According to DFT (r2SCAN), GeN3Sc4(21-30) surface (P63/mmc) (remark: on (21−30), next to Sc) has a barrier to splitting adsorbed H2 in r2SCAN of 0.06 eV and a transition-state energy for splitting H2 in r2SCAN of -0.18 eV.
At the vdW-DF-cx level, CsTlO2 (cesium thallium oxide) (R-3m) shows an energy of formation of -1.1 eV per atom.